Computed values

compound & space group & method & remark & E_mix (ref. MgV2O5 and CaV2O5, both Cmcm) [meV atom⁻¹] \\
\hline
Ca1 Mg1 O10 V4 & Amm2 & GGA-PBEsol & doubtful: the cell and its end members may not have kept one structure & 11.57 \\